lanthanum vanadate (space group No. 88) by GGA-PBEsol → modulus of rigidity (Hill average) 47.16 GPa, aggregate Young's modulus Y (VRH) 126.8 GPa, elastic stiffness constant C11 199.3 GPa, elastic stiffness constant C12 115.9 GPa, elastic stiffness constant C13 101.5 GPa
Ta3Mn2Ni (space group Cmmm) by MACE-MPA-0 (machine-learned potential) → modulus of rigidity (Hill average) 79.20 GPa, aggregate Young's modulus Y (VRH) 212.7 GPa, ν_H 0.343, longitudinal acoustic velocity (polycrystalline average) 4.900 km s⁻¹, transverse acoustic velocity v_T in polycrystalline form 2.397 km s⁻¹, θ_D^el 330.4 K
Zr3TiN (space group No. 221) by MACE-MPA-0 (machine-learned potential) → modulus of rigidity (Hill average) 55.57 GPa, aggregate Young's modulus Y (VRH) 145.0 GPa, elastic stiffness constant C11 189.3 GPa, elastic stiffness constant C12 90.86 GPa, elastic stiffness constant C44 60.25 GPa, ν_H 0.305
CuSn2 (space group No. 225) by vdW-DF-C09 → modulus of rigidity (Hill average) 8.62 GPa, aggregate Young's modulus Y (VRH) 24.83 GPa, elastic stiffness constant C11 110.0 GPa, elastic stiffness constant C12 49.24 GPa, elastic stiffness constant C44 2.33 GPa, ν_H 0.441
MgHg4SeTe4 (space group No. 44) by GGA-PBEsol → modulus of rigidity (Hill average) 13.78 GPa, aggregate Young's modulus Y (VRH) 37.26 GPa, ν_H 0.352, longitudinal acoustic velocity (polycrystalline average) 2.901 km s⁻¹, transverse acoustic velocity v_T in polycrystalline form 1.387 km s⁻¹, θ_D^el 145.1 K
SrCuSeF (space group P4/nmm) by r²SCAN → modulus of rigidity (Hill average) 21.07 GPa, aggregate Young's modulus Y (VRH) 57.24 GPa, elastic stiffness constant C11 131.7 GPa, elastic stiffness constant C12 30.26 GPa, elastic stiffness constant C13 49.98 GPa
Pb7Se6Te (space group No. 12) by PET-OMat-S (machine-learned potential) → modulus of rigidity (Hill average) 22.00 GPa, aggregate Young's modulus Y (VRH) 56.35 GPa, ν_H 0.281, longitudinal acoustic velocity (polycrystalline average) 3.020 km s⁻¹, transverse acoustic velocity v_T in polycrystalline form 1.667 km s⁻¹, θ_D^el 176.6 K
Zn2Sn2HgTe5 (space group No. 1) by PET-OMAD-S (machine-learned potential) → modulus of rigidity (Hill average) 12.33 GPa, aggregate Young's modulus Y (VRH) 31.83 GPa, ν_H 0.290, longitudinal acoustic velocity (polycrystalline average) 2.505 km s⁻¹, transverse acoustic velocity v_T in polycrystalline form 1.362 km s⁻¹, θ_D^el 145.4 K
TaNi4Al5 (space group No. 123) by MACE-MPA-0 (machine-learned potential) → modulus of rigidity (Hill average) 76.99 GPa, aggregate Young's modulus Y (VRH) 201.3 GPa, elastic stiffness constant C11 235.6 GPa, elastic stiffness constant C12 138.0 GPa, elastic stiffness constant C13 147.3 GPa, elastic stiffness constant C33 232.1 GPa
Ba3Ti2O3S4 (space group P63) by CHGNet 0.3.0 (machine-learned potential) → modulus of rigidity (Hill average) 11.22 GPa, aggregate Young's modulus Y (VRH) 30.48 GPa, elastic stiffness constant C11 51.83 GPa, elastic stiffness constant C12 31.95 GPa, elastic stiffness constant C13 25.91 GPa, elastic stiffness constant C33 51.63 GPa
TiZnGa2 (space group No. 123) by SevenNet-l3i5 (machine-learned potential) → modulus of rigidity (Hill average) 31.20 GPa, aggregate Young's modulus Y (VRH) 84.89 GPa, elastic stiffness constant C11 135.1 GPa, elastic stiffness constant C12 85.38 GPa, elastic stiffness constant C13 81.62 GPa, elastic stiffness constant C33 145.1 GPa
lanthanum titanium trioxide (space group No. 74) by MACE-MPA-0 (machine-learned potential) → modulus of rigidity (Hill average) 35.44 GPa, aggregate Young's modulus Y (VRH) 99.75 GPa, ν_H 0.407, longitudinal acoustic velocity (polycrystalline average) 6.023 km s⁻¹, transverse acoustic velocity v_T in polycrystalline form 2.383 km s⁻¹, θ_D^el 346.5 K